Crystal  Case  Theory  Remark  Bond length O-Si [Å]  Bond length O-Ni (to the adsorbate) [Å]
hydroxylated α-cristobalite SiO₂(101) (single silanols, 4.9 OH/nm²)  surface O atom (bonded to Si, and to Ni of the adsorbate; level with the adsorbate-free surface's top heavy atom) beside the adsorbed product of the step O-Ni(C5H5)* + HCOOH → O-Ni(O2CH)* + CpH (earlier: NiCp2 binds at O-H and loses Cp as CpH), adsorbate coverage of 0.61 per nm²  r2SCAN+rVV10  the product may have lower forms  1.59  1.80